Calculated properties

crystal & symmetry & functional & ΔE$_{mix}$ vs. Pm InGaAl$_2$N$_4$ and Pm InScAl$_2$N$_4$ [meV per atom] \\
\hline
In$_2$ScGaAl$_4$N$_8$ & Cm, no. 8 & DFT (PBE) & 6.480 \\